Computed values

Within DFT-LDA, SnCo3Ge2 in No. 191 is found to have a volume of 13.9 Å³ per atom.
Within GGA-PBEsol, WTa2Pt in P4/mmm is found to have a density of 18.71 g/cm³, a mean distance to the nearest neighbour of 2.778 Å, a lattice constant a of 4.407 Å, a lattice constant c of 3.384 Å and a mean distance from the Ta site to its 12 nearest neighbours of 2.891 Å.
B2 NiAl in Pm-3m (-1% uniaxial strain along [110]) was studied in PET-MAD-S 1.6 (machine-learned potential), where its lowest optical phonon at the zone centre (negative if imaginary) equals 300.8 cm⁻¹.
In2TeS4 in No. 12 (-2.25% biaxial strain in the (001) plane) was studied in PBEsol+D3(BJ) (remark: doubtful: it relaxed to a cell whose proportions differ from the given one's by over 8%), where its volume equals 22.8 Å³ per atom.